Relaxed structures from a DFT study of N on O's site near the interface of amorphous HfO2 on amorphous InGa3Zn2O8

They can include metastable forms and reference structures, such as a clean host or a free molecule. Learned potentials proposed many of the starting structures, and made any amorphous part.

A periodic cell (Ga60Hf80In20NO319Zn40, charge -1), relaxed in HSE06:
520
Lattice="11 11 0 -11 11 0 0 0 25.96" pbc="T T T"
O -4.728 8.39 0.008
O 6.26 8.401 0.013
Ga 0.854 4.855 0.17
Ga 0.855 15.841 0.165
O 0.628 1.344 0.392
O 0.638 12.338 0.403
Ga -9.204 9.353 0.561
Ga 1.799 9.37 0.57
O 4.494 5.757 0.728
O -6.717 10.984 0.659
O 4.304 10.985 0.668
O 4.508 16.744 0.726
O 0.492 8.089 0.831
O 0.488 19.079 0.834
O -0.738 5.852 0.934
O -7.566 8.454 0.905
O 3.432 8.465 0.913
O -0.731 16.835 0.928
Zn -6.24 12.888 0.992
Zn 4.766 12.887 1.003
In -1.255 2.439 1.108
In -1.248 13.434 1.108
O -3.292 9.969 1.293
O 7.704 9.966 1.297
O 1.824 16.507 1.647
O 1.812 5.513 1.653
O -3.821 5.857 1.702
Zn 7.29 11.848 1.706
Zn -3.713 11.854 1.692
O -3.829 16.841 1.711
Zn -3.927 7.974 1.783
Zn 7.063 7.959 1.781
In -1.224 9.809 1.84
In 9.772 9.804 1.825
O -9.973 10.369 1.94
O 1.029 10.368 1.96
Ga -6.508 9.771 2.091
Ga 4.501 9.773 2.102
Ga -9.604 12.288 2.143
O -4.782 13.599 2.14
O 6.227 13.619 2.138
Zn -5.283 15.56 2.13
Zn 5.705 15.577 2.071
Ga 1.396 12.287 2.159
O -7.858 13.026 2.178
O 3.15 13.019 2.193
Ga 0.499 6.774 2.255
Ga 0.502 17.761 2.25
O -1.997 18.777 2.34
O 0.577 3.022 2.398
In 3.457 6.768 2.444
O -1.989 7.788 2.352
O 0.591 14.026 2.401
Ga -2.115 5.62 2.535
O -1.648 11.852 2.476
O 9.331 11.859 2.478
O -2.111 14.716 2.541
Ga -2.118 16.6 2.548
In 3.459 17.761 2.451
O -2.099 3.732 2.554
Zn 2.6 3.843 2.692
Zn 2.614 14.843 2.687
O -5.785 8.074 2.852
O 5.213 8.075 2.863
O -5.235 11.037 2.978
O 5.766 11.055 3.001
O 1.709 7.846 3.137
O 1.709 18.843 3.131
O 4.203 4.914 3.356
O 4.23 15.903 3.356
O -0.419 5.795 3.539
O -7.677 10.165 3.459
O 3.332 10.16 3.473
O -0.41 16.78 3.532
Zn -3.429 13.835 3.636
Zn 7.548 13.88 3.622
Ga 1.502 9.648 3.742
Ga -9.509 9.65 3.717
Zn -6.955 12.001 3.701
Zn 4.023 11.999 3.725
Ga 0.138 4.067 3.888
Ga 0.168 15.066 3.901
O -0.715 9.638 3.986
O -0.714 20.636 3.96
O 1.17 11.746 4.095
O -9.845 11.751 4.076
O -2.824 6.048 4.299
O -2.814 17.044 4.306
O 1.871 4.292 4.548
In -1.953 7.953 4.503
Ga 6.73 10.646 4.488
Ga -4.252 10.658 4.466
In -0.917 11.784 4.525
In 10.073 11.781 4.508
In -1.972 18.958 4.483
O 1.905 15.279 4.552
Ga -5.543 7.875 4.699
Ga 5.43 7.861 4.722
O -3.902 8.89 4.664
O 7.077 8.88 4.677
O 3.479 6.912 4.873
O -2.99 11.993 4.918
O 3.476 17.889 4.857
O -0.767 2.957 5.04
O 8.02 11.942 4.971
O -0.746 13.949 5.029
O -4.447 14.614 5.016
Ga 3.435 5.066 5.144
O 6.598 14.566 5.095
Ga 3.471 16.048 5.148
O 3.673 12.944 5.303
O -7.34 12.969 5.255
Ga -3.784 5.189 5.566
O 1.602 9.282 5.59
Ga -3.773 16.181 5.582
O 1.604 20.297 5.566
O -5.097 6.443 5.72
O 5.907 6.435 5.734
O -5.138 11.248 5.954
O 5.871 11.219 6.009
In -9.103 12.246 6.015
Ga 2.761 8.02 6.14
In 1.887 12.241 6.052
Zn -5.948 13.924 6.13
Ga 2.768 19.031 6.088
Zn 5.073 13.88 6.177
O -6.427 8.696 6.296
O 4.569 8.687 6.348
O -1.271 18.907 6.421
O -1.263 7.88 6.451
O -0.207 0.313 6.555
O -0.187 11.325 6.577
Zn 0.007 9.318 6.709
Zn 0.013 20.311 6.68
Ga -0.563 3.386 6.81
O 4.025 4.534 6.808
Ga -3.557 12.145 6.772
Ga 7.45 12.073 6.798
Ga -0.582 14.404 6.805
O 4.087 15.523 6.82
Ga -6.26 10.379 7.078
Ga 4.741 10.358 7.144
O -0.416 16.174 7.159
O 1.032 2.612 7.327
O -0.451 5.128 7.296
O -3.044 5.165 7.277
O 1.036 13.656 7.331
O -3.013 16.141 7.278
Zn 5.671 7.227 7.435
Zn -5.334 7.263 7.411
O -7.975 10.998 7.363
O 3.03 10.994 7.4
O -1.938 13.31 7.516
O -4.715 13.365 7.509
O -1.909 2.306 7.594
Ga -1.873 6.599 7.623
O 6.323 13.307 7.59
Ga -1.859 17.59 7.567
O 2.062 7.398 7.713
O -2.691 10.728 7.702
O 2.076 18.436 7.677
O 8.311 10.744 7.83
O -3.586 7.638 8.223
O 7.434 7.638 8.199
Ga 9.927 11.624 8.214
Ga -1.141 11.674 8.201
Zn 0.953 16.899 8.179
Zn 0.93 5.882 8.296
O -5.235 10.331 8.572
O 5.783 10.369 8.642
In -3.305 3.588 8.696
Ga 4.22 4.662 8.727
O 0.441 9.757 8.656
Ga 4.229 15.672 8.746
O 0.418 20.814 8.654
Ga -3.537 9.427 8.824
In -3.297 14.572 8.816
O -6.44 6.661 8.88
O 4.55 6.663 8.898
Ga 7.465 9.373 8.88
Ga 2.205 10.325 8.915
Ga -8.79 10.354 8.889
Zn 1.772 2.674 9.028
Zn 1.755 13.647 9.039
Zn -5.516 12.538 9.131
O -7.25 13.88 9.137
O -0.728 17.91 9.119
O -0.795 6.868 9.212
Zn 5.462 12.556 9.211
O 3.771 13.897 9.173
O -5.017 15.621 9.449
Ga 2.864 18.4 9.417
Ga 2.863 7.382 9.456
O 2.382 16.469 9.545
O 2.375 5.458 9.618
O -7.547 9.182 9.566
O 3.466 9.17 9.592
O 6.021 15.635 9.555
O -3.72 12.79 9.785
Ga -0.274 8.675 10.002
O -9.035 11.787 9.965
O 1.954 11.772 9.97
O -1.074 11.972 10.026
Ga -0.242 19.673 9.997
O 8.976 9.236 10.146
O -2.045 9.296 10.087
O 9.914 11.963 10.053
O 7.192 13.023 10.113
In -4.655 6.647 10.181
In 6.354 6.562 10.182
O -1.744 15.049 10.178
O -2.13 4.137 10.462
O -4.56 8.834 10.47
O 6.453 8.793 10.489
Ga -1.353 16.81 10.528
O 1.341 7.826 10.603
Ga -6.117 9.887 10.634
O 1.366 18.82 10.598
Ga -1.443 5.853 10.686
Ga 4.902 9.883 10.651
O -6.155 11.7 10.724
O 1.146 3.149 10.784
O 4.807 11.71 10.782
O 1.196 14.134 10.817
Ga 8.312 11.874 11.027
Ga -2.714 12.039 11.023
Zn 0.468 11.435 11.115
O -2.844 6.851 11.172
Zn -10.483 11.466 11.15
In -7.637 13.004 11.168
In 3.285 13.012 11.218
Ga 1.851 15.855 11.315
N -2.833 17.619 11.283
Ga 1.878 4.811 11.428
Zn 7.264 14.434 11.589
O 3.579 4.002 11.729
O -0.023 5.31 11.697
Ga 7.99 8.621 11.68
Ga -3.036 8.85 11.655
O 0.048 16.369 11.676
O 0.067 9.588 11.843
O 3.477 15.034 11.78
O 0.148 20.623 11.839
O 5.096 6.645 11.881
O -5.895 6.667 11.858
In -0.697 3.127 12.033
In -0.766 14.162 11.985
O 7.748 10.607 12.228
O -3.257 10.713 12.199
O -6.483 9.379 12.352
O 4.545 9.388 12.375
Ga 4.8 5.017 12.545
Ga 1.122 8.05 12.485
O -2.613 13.125 12.527
O 8.39 13.052 12.51
Ga 4.738 16.059 12.524
Ga 1.18 19.074 12.49
Zn -3.128 16.357 12.733
O 2.092 6.335 12.815
O -0.017 12.29 12.797
O 2.111 17.337 12.84
O 0.063 1.307 12.861
O -8.107 11.998 12.925
O 2.822 11.967 12.942
O 6.208 15.075 12.975
Zn -5.3 8.081 13.162
Zn 5.676 8.065 13.182
O -4.635 15.304 13.181
O 1.319 3.764 13.349
O -3.397 8.261 13.336
O -0.414 7.411 13.409
O 7.59 8.164 13.414
Zn -0.688 10.446 13.421
Zn 10.401 10.42 13.446
O -0.362 18.497 13.449
O 1.002 14.659 13.507
Zn -7.507 10.245 13.618
Zn 3.451 10.23 13.598
O -1.587 15.514 13.654
O -1.274 4.174 13.808
Hf 0.247 16.565 13.837
Hf 0.241 5.532 13.861
O 2.109 8.631 14.038
Hf -3.525 11.948 14.008
Hf 1.67 2.01 14.097
Hf 7.442 11.761 14.081
Hf 1.52 12.864 14.137
O 2.159 19.638 14.053
O 4.219 5.221 14.37
O 4.313 16.254 14.372
Zn -2.084 7.49 14.502
Zn -1.959 18.659 14.595
Hf 3.167 6.935 14.688
O 8.931 10.641 14.74
O -2.109 10.751 14.726
O 5.764 12.994 14.724
O -5.227 13.072 14.731
Hf 3.194 17.93 14.701
O 4.924 7.915 14.975
O -6.065 7.958 14.953
O 0.5 10.768 15.013
Hf 5.705 14.984 15.046
O -10.533 10.671 15.086
Hf -5.372 15.036 15.136
O -4.899 10.643 15.272
O 6.129 10.586 15.273
O 8.529 13.104 15.323
O -2.424 13.228 15.309
O 1.658 16.712 15.346
O 1.645 5.709 15.355
O -7.74 10.648 15.509
O 3.274 10.597 15.504
O -7.862 13.539 15.503
O 3.064 13.46 15.481
O -3.701 5.028 15.584
O -0.943 5.938 15.609
O -0.896 16.949 15.613
O -3.754 16.093 15.698
O 0.543 2.075 15.785
Hf -1.89 4.084 15.79
Hf -1.925 15.172 15.832
O 0.498 13.067 15.877
O -3.035 7.913 16.132
Hf -9.398 9.44 16.147
Hf 1.565 9.463 16.14
Hf -1.064 11.845 16.123
Hf 9.977 11.816 16.101
Hf -6.347 11.966 16.107
Hf 4.611 11.963 16.108
O -3.007 18.917 16.176
Hf 6.171 8.838 16.429
Hf -4.826 8.881 16.398
O 2.711 7.696 16.59
O 2.73 18.671 16.602
O -0.006 8.098 16.705
O -0.002 19.099 16.74
O -0.044 4.076 17.012
O 5.403 14.933 17.039
O -0.053 15.091 17.024
Hf 0.658 6.185 17.059
O -5.615 14.977 17.135
Hf 0.683 17.185 17.071
Hf 1.861 2.969 17.164
Hf 1.864 13.976 17.155
O -5.504 7.186 17.544
O -0.892 10.371 17.5
O 10.06 10.376 17.531
O 5.495 7.166 17.575
O -5.041 12.208 17.631
O 5.954 12.187 17.616
O -2.557 4.268 17.708
Hf -1.869 8.484 17.733
O -2.548 15.267 17.733
Hf -4.164 5.608 17.799
Hf -1.865 19.486 17.785
O -1.445 1.832 17.873
O -6.059 9.711 17.901
O -3.513 9.687 17.902
O 4.919 9.694 17.888
O 7.46 9.652 17.94
O -8.842 10.086 17.895
O 2.129 10.114 17.88
O -7.504 12.845 17.894
O -1.478 12.809 17.909
O 3.509 12.851 17.878
Hf -4.175 16.596 17.872
O 2.159 4.824 17.999
O 2.17 15.828 18.004
Hf -7.302 8.07 18.433
Hf 3.686 8.062 18.428
O 1.058 1.783 18.596
O 1.075 12.817 18.613
O -2.761 6.835 18.665
O -2.764 17.824 18.711
Hf -5.737 13.805 18.847
Hf 5.285 13.818 18.804
Hf -0.936 3.643 18.883
O -0.248 5.747 18.893
Hf -0.907 14.619 18.903
O -0.238 16.74 18.91
O 1.665 7.507 18.988
O 1.67 18.507 19
Hf -4.598 10.918 19.216
Hf 6.409 10.923 19.22
Hf -0.935 11.392 19.267
Hf 10.078 11.433 19.259
Hf -8.334 11.485 19.321
Hf 2.671 11.493 19.313
O 6.083 15.744 19.419
O -0.865 8.425 19.538
O -4.88 15.701 19.514
O -0.861 19.398 19.575
O 3.838 6.414 19.661
O 3.843 17.429 19.659
O -4.093 13.063 19.824
O 6.92 13.081 19.803
Hf 1.781 5.618 19.911
Hf 1.785 16.617 19.918
O -6.382 11.922 19.996
O 4.63 11.92 19.983
O -7.726 9.403 20.093
O 3.268 9.402 20.08
O -2.648 10.785 20.116
O 8.369 10.798 20.118
O -10.226 10.762 20.168
O 0.782 10.771 20.175
O 0.727 3.903 20.325
O -2.14 4.517 20.253
O 0.738 14.899 20.343
O -2.113 15.491 20.281
Hf -1.543 6.494 20.431
O 4.194 14.426 20.431
O -1.139 2.088 20.461
Hf 0.967 8.758 20.503
O -1.102 13.05 20.458
O -6.837 14.432 20.455
Hf -1.534 17.478 20.458
Hf 0.967 19.755 20.517
O -4.866 9.737 20.93
O 6.143 9.738 20.927
O -8.65 12.586 21.148
O 2.383 12.575 21.144
Hf 4.721 5.316 21.21
Hf 4.738 16.312 21.173
O 0.405 6.787 21.258
O -2.946 7.677 21.313
Hf -3.439 14.289 21.273
Hf 7.612 14.259 21.279
O 0.414 17.772 21.276
O -2.931 18.677 21.339
Hf 0.557 2.299 21.533
Hf 0.583 13.268 21.52
O 2.647 5.595 21.744
O 2.666 16.591 21.743
Hf -2.908 9.618 21.803
Hf 8.107 9.622 21.806
Hf -6.631 9.041 21.869
Hf 4.372 9.049 21.865
O -0.745 9.468 21.923
O -0.727 20.469 21.94
O -4.366 4.901 21.973
O -5.713 7.173 22.004
O 5.277 7.183 22.01
Hf -6.81 13.002 22.02
Hf 4.222 12.999 22
O -4.385 15.917 22.027
O 2.279 8.437 22.136
O 2.282 19.429 22.146
O -1.873 5.71 22.467
O -6.773 10.956 22.532
O 4.249 10.961 22.532
O 6.234 13.145 22.507
O -4.801 13.158 22.514
O -1.878 16.713 22.503
O -2.3 2.811 22.929
Hf -3.773 6.672 22.937
O -2.327 13.802 22.905
O -6.786 14.971 22.916
O 4.239 14.96 22.897
Hf -3.775 17.688 22.963
O 0.472 3.472 23.133
Hf 1.626 6.769 23.069
O 0.479 14.438 23.128
Hf 1.63 17.758 23.074
O 0.418 0.937 23.241
O 0.429 11.918 23.236
O -3.831 8.707 23.472
O 7.148 8.731 23.465
O -2.343 10.744 23.483
O 8.672 10.741 23.492
Hf -0.356 10.145 23.729
Hf -0.334 21.145 23.745
Hf -1.33 15.327 23.833
Hf -1.344 4.372 23.856
O 0.333 8.211 23.965
O -6.737 8.917 24.017
O 4.256 8.923 24.014
O -7.844 12.701 24.029
O 3.173 12.704 24.024
O 0.337 19.198 23.972
O 3.089 6.364 24.403
Hf -3.911 13.22 24.404
Hf 7.1 13.216 24.412
O 3.097 17.35 24.407
O 0.3 5.795 24.499
O -5.217 5.965 24.459
O 5.775 5.975 24.475
O 0.295 16.778 24.493
Hf -7.082 10.852 24.565
Hf 3.936 10.859 24.567
Hf 1.26 2.178 24.674
O -2.539 6.627 24.722
O -4.925 11.316 24.696
O 6.088 11.318 24.701
Hf 1.274 13.153 24.676
Hf 4.132 4.495 24.798
Hf 4.134 15.478 24.775
O -2.576 17.69 24.755
O -2.988 3.964 25.016
O -9.083 10.292 24.966
O 1.937 10.315 24.982
O -2.98 14.969 25.001
Hf -3.512 9.943 25.133
Hf 7.495 9.938 25.135
Hf -6.377 7.45 25.359
Hf -0.814 7.364 25.387
Hf 4.615 7.462 25.364
O -5.588 14.015 25.407
O 5.414 14.009 25.409
Hf -0.816 18.349 25.387
O -0.34 3.501 25.53
O 2.317 3.825 25.467
O -1.408 9.414 25.49
O -0.335 14.48 25.521
O 2.32 14.814 25.458
O -1.396 20.417 25.5
Zn -3.789 5.514 25.797
Zn -3.786 16.506 25.803
O -2.787 12.334 25.885
O 8.218 12.336 25.896
